ωB97M-V/SMD//B3LYP-D4 with no outer waters gives aqueous [Hf(NO2)(OH)3(H2O)2] (distorted octahedral, singlet, ligand bound by 1 O; ligand, in any protonation state: nitrite) a Wiberg bond order of the Hf–O bond to the ligand of 0.38, a Hf–OH Wiberg bond index (min) of 0.86, a greatest Wiberg bond index from Hf to a hydroxido ligand of 0.88, a lowest Wiberg index between hafnium and an aqua ligand of 0.30 and a highest Wiberg bond index (WBI) between Hf and a coordinated water molecule of 0.34. ωB97M-V/SMD//B3LYP-D4 with no outer waters gives aqueous [Hf(HO2)(OH)(H2O)5]²⁺ (distorted dodecahedral, singlet, ligand bound by 1 O and 1 OH, protonated at coordinated O; ligand, in any protonation state: peroxide) a Wiberg bond order of the Hf–O bond to the ligand of 0.60, a Wiberg bond order from Hf to the ligand's OH of 0.28, a WBI(Hf–OH) of 0.90, a lowest Wiberg index between hafnium and an aqua ligand of 0.35 and a highest Wiberg bond index (WBI) between Hf and a coordinated water molecule of 0.39.